Calculated properties

Experimentally, Al1 Fe3 (Fm-3m) has a density of 6.7 g/cm³. Within r2SCAN, Al1 Fe3 (Fm-3m, no. 225) is found to have a theoretical density of 6.70 g/cm^3, a decomposition energy ΔEd (compound minus competing phases) of 46 meV/atom, a cohesion energy of 4.54 eV/atom and a DOS at EF of 1.13 per eV per atom.
the anti-Th3P4-type La4Sb3 (211) surface was studied in PBEsol, where its surface energy σ equals 0.95 J m⁻².